First-principles data

Calculations on orthorhombic Gd3NiSi2 (Pnma, no. 62) with DFT-r2SCAN yield a theoretical electronic band gap of 0.0 eV.
Calculations on trigonal BaCdNiF6 (P-31c, no. 163) with r2SCAN+U yield a theoretical electronic band gap of 4.6 eV.